{"formula": "the aqueous cleavage of the Si-N bond of Si(NHSiH3)(NH2)2-NH2 (a cluster model of silicon nitride) by HF with H3PO4", "case": "3 further explicit waters, etchant at 1 mol/L, its parts already together, associative path", "xc": "r2SCAN-D4/SMD//B3LYP-D4", "remark": "this method missed its lab check; in ωB97M-V/SMD it lies below a neighboring minimum, so is no barrier from that side", "Gibbs energy of the third transition state relative to the separated reactants (H transfer, 25 °C) [kJ/mol]": -97.8}
{"formula": "Ge–O bond cleavage in Ge(OGeH3)2(OH)-OGeH3 (a cluster model of GeO2) by HF2⁻ in aqueous solution", "case": "3 added explicit waters, c(etchant) = 1 mol/L, along the associative path", "xc": "ωB97M-V/C-PCM//B3LYP-D4", "remark": "this method missed its lab check; no saddle was found, so a constrained structure stands in for it", "Gibbs energy of the third transition state relative to the separated reactants (Ge-O breaks, 25 °C) [kJ/mol]": 33.9}
{"formula": "aqueous Si–H bond cleavage in SiH3-H by H2O with the assistance of NH3", "case": "3 added explicit waters, c(etchant) = 1 mol/L, along the associative path", "xc": "ωB97M-V/C-PCM//B3LYP-D4", "remark": "this method missed its lab check; in ωB97M-V/SMD it lies below a neighboring minimum, so is no barrier from that side", "Gibbs energy of the third transition state relative to the separated reactants (H transfer, 25 °C) [kJ/mol]": 80.4}
{"formula": "aqueous Si–N cleavage of the Si(NH2)(OH)2-NH2 cluster model of SiN_x with water as the reactant and H3PO4 as the promoter", "case": "3 added explicit waters, c(etchant) = 1 mol/L, along the associative path", "xc": "ωB97M-V/SMD//B3LYP-D4", "remark": "this method missed its lab check", "Gibbs energy of the third transition state relative to the separated reactants (Si-N breaks, 25 °C) [kJ/mol]": -31.9}